First-principles data

## In2NP [No. 187]
SCAN results
remark: doubtful
density of states within about 0.2 eV of the Fermi level: 0.140 states/eV per atom

## ZrAg [P4/mmm]
EAM (force field) results
bulk modulus: 117 GPa

## YSc2In3N6 [No. 156]
HSEsol results
computed band gap: 2.20 eV

## BiSe2 [No. 194]
SCAN results
density of states within about 0.2 eV of the Fermi level: 0.757 states/eV per atom